We ran HSE06-D3(BJ) on r2SCAN+rVV10 geometries on monolayer GaS on a polar monolayer of CuGaP2Se6 (√3×√3 on 1×1 cells, rotated by 30°, the polar layer strained to fit, as the polar layer's dipole switches from away from GaS to toward it) (remark: not checked against measurements; probably too large, from the D3 term) and found that its ΔE/A is -2.37 meV/Å². We ran harmonic transition-state theory on RPBE//rev-vdW-DF2 on the reaction SiH3CH3* → SiH2CH3* + H* on Si-terminated IrSi(011) (axes b < a < c) precovered with 7.6 Si per nm² (1.57 nm² cell) (remark: the reactant is unbound in this method, so this means little) and found that its log10(kf/s⁻¹) at 200 °C is 8.2, its log10(kf/s⁻¹) at 300 °C is 8.7 and its log10(kf/s⁻¹) at 400 °C is 9.1. We ran HSE06 on r2SCAN geometries on an O atom (bonded to 1 In, 1 Ga and 2 Zn; 3.94 Å from the defect) at interstitial H (charge +1; as a hydroxyl; nearest metals In at 2.6 Å, In at 2.6 Å, In at 2.7 Å, In at 2.7 Å and In at 2.8 Å) in amorphous In-Ga-Zn oxide (In:Ga:Zn = 5:1:3) (remark: such values missed their lab check; a learned potential made the glass) and found that its ¹⁷O quadrupolar coupling constant C_Q is 2.92 MHz. We ran r2SCAN on Au on Si's site next to interstitial vanadium (V, which isn't a vacancy) in diamond cubic Si (Fd-3m) (net spin 2 μB at charge 0 and 3 μB at charge -1) (remark: such barriers missed their lab check, and real ones can be far lower) and found that its Eb,n (classical, CC diagram, q = 0 before capture) is 0.06 eV, its Marcus activation energy for electron capture by the defect in charge state 0 is 0.06 eV and its Marcus barrier for hole capture in charge state -1 is 1.13 eV. When nitrogen incorporated on the oxygen sublattice next to zirconium incorporated on the gallium sublattice (N_O–Zr_Ga) in monoclinic Ga2O3 (charge-state-specific ground-state geometry) is calculated with r2SCAN (remark: the pair may not be bound; the supercell may bias an open shell's anisotropy; not checked against measurements), the strain derivative of the defect formation energy, dE_f/dε, for biaxial tension in the (001) plane, q = +1, EF at the VBM is -221 meV/% and the linear coefficient of E_f(ε) for uniaxial stress in the [100] direction, ε > 0 in tension, charge state +1, εF at the VBM is -53 meV/%. We ran r2SCAN on a Zn atom (bonded to 4 O; 2.85 Å from the defect) at an O vacancy with one H 2.7 Å away (charge -1; as H on metal; the missing O was bonded to 4 In; the metals nearest to the vacant site are In at 1.9 Å, In at 2.3 Å, In at 2.6 Å, In at 2.7 Å and In at 2.8 Å) in amorphous oxide with a metal composition of In:Ga:Zn = 3:1:1 (remark: such values missed their lab check; a learned potential made the glass; it may ionize in a larger cell; metals trap two of the electrons, and in HSE06 such forms are almost never as stable as charge +1) and found that its ⁶⁷Zn NQCC (C_Q) is -24.0 MHz and its ηQ is 0.60. When a loss peak (mostly the O-H stretch of hydrogen-bonded OH bonded to Ga and In) in the infrared difference spectrum (after less before, reacting groups only, field normal to the surface, 20 cm-1 line width) of the step O-H* + O-MoO2Cl* → (O)2MoO2* + HCl (earlier: MoO2Cl2 binds at O-H and loses Cl as HCl) on InGaZnO4 (amorphous, surface OH: 6.9 nm⁻²) (computational cell 1.2 nm² in area) is calculated with r2SCAN+rVV10 (remark: such values missed their lab check in r2SCAN+rVV10; one small patch, and a learned potential made the glass; the product may have lower forms), the harm. freq. is 3372 cm⁻¹. When nickel incorporated on the boron sublattice (Ni_B) in Al7BN8 (No. 8) (alloy with ordered site occupancies) is calculated with DD-RSH-CAM (remark: less sure for a partly filled d or f shell; this method missed its lab check), the E(0/−1) - E_VBM is 1.70 eV and the E_CBM - E(0/−1) is 4.19 eV. We ran HSE06 on r2SCAN geometries on a Zn atom (bonded to 4 O; 2.64 Å from the defect) at an O vacancy holding two H (charge +2; as one H on metal and a hydroxyl; the missing O was bonded to 2 In and 1 Zn; nearest metals In at 1.8 Å, Zn at 2.5 Å, Zn at 2.7 Å, In at 2.8 Å and Zn at 3.2 Å) in amorphous oxide with a metal composition of In:Ga:Zn = 2:1:2 (remark: such values missed their lab check; a learned potential made the glass; the structure isn't a minimum in HSE06; includes a lasting rearrangement of the glass) and found that its ⁶⁷Zn NQCC (C_Q) is -26.0 MHz. When one H2 molecule in glassy LaAlO3 (at the bottleneck of one simulation cell, centered 1.73 Å from the nearest atom of the unperturbed glass, shortest guest–host contact H···O 1.53 Å) is calculated with r2SCAN+rVV10 (remark: not checked against measurements; a learned potential made the glass; bonds of the glass change; for the intact gas, which may also react with the glass; the gas reacts beyond the saddle), the permeation energy barrier ΔE_perm (top of the easiest pathway through the glass, with the free gas as zero) is 1.32 eV, the diffusion activation energy ED (maximum along the most favourable pathway through the glass, measured from the most stable site) is 1.24 eV and the ZPE correction to the activation energy of permeation is 0.18 eV. We ran HSE06 on r2SCAN geometries on an O atom (bonded to 1 In, 2 Ga and 1 Zn; 2.83 Å from the defect) at an O vacancy holding one H (charge -1; as H on metal; the missing O was bonded to 1 In and 2 Zn; nearest metals Zn at 1.6 Å, Zn at 1.8 Å, In at 1.8 Å, In at 2.8 Å and Zn at 2.8 Å) in amorphous oxide with a metal composition of In:Ga:Zn = 1:1:4 (remark: such values missed their lab check; a learned potential made the glass; metals trap two of the electrons, and in HSE06 such forms are almost never as stable as charge +1) and found that its ¹⁷O quadrupolar coupling constant C_Q is 3.81 MHz. When an O atom (of a hydroxyl; neighbours Ga at 1.90 Å (which has 5 O), Zn at 2.02 Å (4 O); H at 0.973 Å; 0.97 Å from the defect) at interstitial H (charge +1; as a hydroxyl; nearest metals Ga at 2.4 Å, Ga at 2.4 Å, Zn at 2.5 Å, Zn at 2.6 Å and Zn at 2.9 Å) in non-crystalline Ga-Zn oxide of metal composition Ga:Zn = 1:1 (spectrum broadened by 1 eV, photon energies calibrated using the experimental ZnO peak) is calculated with r2SCAN with half a core hole (remark: not checked against measurements; a learned potential made the glass), the O K-edge absorption intensity at the top of peak 1 of 3 (as a cross section) is 0.95 Mb, the O K-edge XANES peak height (absolute cross section, 2nd of 3 peaks) is 1.05 Mb and the oxygen K-edge X-ray absorption cross section at peak 3 of 3 is 1.05 Mb. We ran HSE06 on Pt_P in free-standing monolayer phosphorene and found that its maximum stable charge state is 0.00 e and its lowest stable charge state is -1 e. We ran r2SCAN on r2SCAN+rVV10 geometries on an S atom (bonded to 2 Si and 2 Ti of the surface) of adsorbed atomic S on bare C54-TiSi2(001) (coverage 0.64 per nm²) (remark: the thin slab distorts; the surface is metastable, as it has a lower form) and found that its ground-state q_Bader(S) is -1.35 e, its Bader charge of S with the core hole (hole charge included) is -0.93 e and its increase in the adsorbate's Bader electron population with the core hole (an overestimate of the charge transfer) is 0.57. We ran transition-state theory with Eckart tunneling on PBE0-D3(BJ)//ωB97X-D3(BJ) on the gas-phase formation of Ti(CH3O)(CH3)Cl2 and HCl from Ti(CH3)Cl3 and CH3OH by protonolysis (remark: the same calculation in ωB97M-V missed its lab check on rates) and found that its log10 of the bimolecular rate constant in cm³/(molecule·s) at 100 °C (high-pressure limit) is -16.0, its log10 of the bimolecular rate constant in cm³/(molecule·s) at 200 °C (high-pressure limit) is -15.6, its log10 of the bimolecular rate constant in cm³/(molecule·s) at 300 °C (high-pressure limit) is -15.3 and its log10 of the bimolecular rate constant in cm³/(molecule·s) at 400 °C (high-pressure limit) is -15.1. When the gas-phase addition OsO4 + H2S → OsO3(OH)(SH) is calculated with r2SCAN-D4//ωB97X-D3(BJ) (remark: not checked against measurements), the enthalpy barrier at 298 K with respect to the free reactants on the singlet potential energy surface is 91.4 kJ mol⁻¹. We ran r2SCAN+rVV10 on perovskite-type SrTiO3 in which barium replaces 4 of the strontium atoms in 8 formula units (one quasi-random cell, (111) film clamped to the lattice of SrRuO3, space group Cc, pseudocubic axes a ≤ b ≤ c) (remark: this method missed its lab check; for one orientation of the dopants; the cell is polar, so this may be a frozen ferroelectric's response; r2SCAN+rVV10 missed a lab check of how strain shifts anatase's soft mode; omits the quantum motion that keeps real SrTiO3 non-polar) and found that its soft-mode frequency along the a axis is 140 cm⁻¹, its frequency of the soft mode polarized along b is 140 cm⁻¹, its ω_soft (E ∥ c) is 107 cm⁻¹, its soft-mode fraction of the ionic dielectric tensor component ε_ion,aa is 0.36, its soft-mode fraction of the ionic dielectric constant along b is 0.36 and its ratio of the soft-mode dielectric strength to the ionic permittivity along c is 0.21. When a Ga atom (bonded to 4 O; 3.17 Å from the defect) at an O vacancy (charge +2; the missing O was bonded to 3 In and 1 Ga; nearest metals In at 2.4 Å, In at 2.5 Å, Ga at 2.7 Å, In at 2.7 Å and Ga at 3.2 Å) in non-crystalline In-Ga oxide of metal composition In:Ga = 1:1 is calculated with LAK on r2SCAN geometries (remark: such values missed their lab check; a learned potential made the glass; the structure isn't a minimum in HSE06), the gallium-71 quadrupolar coupling C_Q is 10.3 MHz. When potassium incorporated on the gallium sublattice (K_Ga) in wurtzite GaN (charge 0, spin 1, about Cs symmetry, nucleus: Ga with 4 N at 1.92 to 1.96 Å, 1.96 Å from the atom with the most spin, mean of 2 alike) is calculated with r2SCAN on HSE06 geometries (remark: the isotropic part lacks core polarization; in a test radical the isotropic part was over 25% off the all-electron value), the A_iso(⁶⁹Ga) is -40.2 MHz and the anisotropic part (A∥ − a_iso)/2 of the ⁶⁹Ga hyperfine interaction is -1.44 MHz. We ran harmonic transition-state theory on optB88-vdW//rev-vdW-DF2 on Co(CH2CHCH2)(CO)3* dissociation into Co(CH2CHCH2)(CO)2* and CO* on Co(0001) (remark: the same calculation in rev-vdW-DF2 missed its lab check on barriers; a ligand is bound by another atom than usual; it probably has a faster way to split; the saddle is mainly another motion than the bond's breaking) and found that its log10(kf/s⁻¹) at 200 °C is 11.1, its log10(kf/s⁻¹) at 300 °C is 11.4 and its log10(kf/s⁻¹) at 400 °C is 11.6. We ran ωB97M-V//ωB97X-D3(BJ) on the gas-phase reaction Hf(CH3)2Cp2 + SiCl(OSiH3)3 → Hf(CH3)2CpCl + Si(OSiH3)3(cyclo[CHCHCHCHCH]) (second reactant: a molecular model of a chloride; surface modeled: silica) (remark: not checked against measurements) and found that its enthalpy of the singlet transition state for step 1 of 2 relative to the separated reactants at 298 K is 143.4 kJ mol⁻¹. When a C atom (in C4H10Ga; bonded to 2 H, C and Ga; one of 2 alike) of reacted GaEt3 (split into C4H10ClGa (with Cl from the slab, on Cl) and C2H5 (on Ge)) on (100)-oriented Si0.5Ge0.5 in the 2×1 dimer reconstruction with one chemisorbed Cl at every dimer atom (at a coverage of 0.82/nm²) is calculated with PBEsol ΔSCF on r2SCAN+rVV10 geometries (remark: its lab check passed, but had no case like this; one random arrangement of the alloy; other products may be lower), the EB(C 1s) (adsorbate-free surface E_vac = 0, calibrated to one experimental line) is 289.20 eV. We ran r2SCAN on HSE06 geometries on Ba on Hf's site next to interstitial Cu in monoclinic HfO2 (P21/c) (charge +1, spin 1, about C1 symmetry, nucleus: O with 1 Cu at 1.93 Å and 3 Hf at 2.11 to 2.22 Å, 1.93 Å from the atom with the most spin) (remark: in a test radical the isotropic part was over 25% off the all-electron value) and found that its ¹⁷O isotropic hyperfine coupling constant is -21.6 MHz and its ¹⁷O dipolar hyperfine coupling T (A∥ = a_iso + 2T) is -9.31 MHz. We ran r2SCAN-D4/SMD//B3LYP-D4 with no outer waters and a literature proton hydration energy on the aqueous acid–base equilibrium [La(C6H5O7)(H2O)6] ⇌ H⁺ + [La(C6H5O7)(OH)(H2O)5]⁻ (ligand, in any protonation state: citrate) (remark: the same calculation in ωB97M-V/SMD missed its lab check; the method's mean absolute error on like measurements is 4.0 log units) and found that its acidity constant pK_a at 25 °C is 13.8. When potassium incorporated on the magnesium sublattice (K_Mg) in Al2MgO4 spinel (No. 227) is calculated with DD-RSH-CAM (remark: this method missed its lab check on levels), the 300 K emission peak width (FWHM) for capture of a CBM electron by the 0 charge state is 0.88 eV. We ran HSE06 ΔSCF on r2SCAN geometries on the nearest metal to an H on metal at an O vacancy holding one H (charge +1) in amorphous In-Ga-Zn oxide (In:Ga:Zn = 2:1:3) (remark: not checked against measurements; a learned potential made the glass) and found that its site-to-site variation (1σ) in the Ga 2p core-level shift across the 4 sites where the atom in question is Ga is 0.13 eV. We ran optB86b-vdW on r2SCAN geometries on vacancy-assisted zinc migration in Mo2C (No. 60) (substituting for Mo, with an Mo vacancy partner, cell setting a < c < b) (remark: the same calculation in r2SCAN missed its lab check) and found that its activation energy of diffusion at a fixed vacancy concentration is 2.52 eV. We ran r2SCAN on an O atom (bonded to 1 In and 2 Ga; 3.33 Å from the defect) at an O vacancy (charge 0; the missing O was bonded to 1 In and 2 Ga; nearest metals Ga at 1.4 Å, In at 1.7 Å, Ga at 2.6 Å, Ga at 3.5 Å and Ga at 3.5 Å) in amorphous In-Ga oxide (In:Ga = 1:5) (remark: not checked against measurements; a learned potential made the glass; includes a lasting rearrangement of the glass; with the core hole its sign may differ) and found that its O 1s XPS binding energy shift (initial-state approximation) referenced to the mean of all O sites in the defect-free film is -0.15 eV and its initial-state ΔBE(O 1s) vs. the same atom without the defect is 0.03 eV. When carbon incorporated on the arsenic sublattice next to silicon incorporated on the gallium sublattice (C_As–Si_Ga) in ZB GaAs (charge-state-specific ground-state geometry) is calculated with HSE06, the change in defect formation energy at -1.5% volumetric strain under hydrostatic deformation, charge state 0 is -233 meV, the change in defect formation energy at +1.5% volumetric strain under hydrostatic deformation, charge state 0 is 224 meV, the strain-induced change in formation energy of the defect in charge state 0, most favourable orientation, (001) biaxial strain of -2% is -361 meV, the strain-induced change in formation energy of the defect in charge state 0, most favourable orientation, (001) biaxial strain of +2% is 339 meV, the change in defect formation energy at -1% strain under uniaxial stress along [110] for charge state 0, most favorable orientation is -92 meV and the change in defect formation energy at +1% strain under uniaxial stress along [110] for charge state 0, most favorable orientation is 79 meV. When a Zn atom (bonded to 4 O; 3.80 Å from the defect) at interstitial H (charge +1; as a hydroxyl; nearest metals Zn at 2.4 Å, Zn at 2.6 Å, Zn at 3.1 Å, Ga at 3.1 Å and Zn at 3.1 Å) in non-crystalline Ga-Zn oxide of metal composition Ga:Zn = 1:5 is calculated with r2SCAN (remark: not checked against measurements; a learned potential made the glass; without the cell's charged background, about 0.2 eV higher per unit of positive charge; with the core hole its sign may differ), the Zn 1s XPS binding energy shift (initial-state approximation) referenced to the mean of all Zn sites in the defect-free film is -0.11 eV and the initial-state ΔBE(Zn 1s) vs. the same atom without the defect is -0.02 eV. We ran CCSD(T)//ωB97X-D3(BJ) on the gas-phase dissociative ionization e⁻ + CoF(CO)3 → Co(CO)3⁺ + F + 2 e⁻ (remark: not checked against measurements; some of this molecule's thresholds have a large triples correction; a ground state's spin is unsure) and found that its thermochemical threshold Eth(0 K) is 11.58 eV. We ran r2SCAN+rVV10//rev-vdW-DF2 on solid Fe(C4H6O2)(CO)4 (C4H6O2 has SMILES C=CC(=O)OC) (molecular crystal, space group P21/c, Z = 4 in the primitive cell) (remark: the same calculation in rev-vdW-DF2 missed its lab check on differences between like compounds) and found that its sublimation energy excluding zero-point and thermal contributions is 102.3 kJ mol⁻¹ and its subl. enthalpy (298 K, ΔE_static − 2RT approximation) is 97.4 kJ mol⁻¹.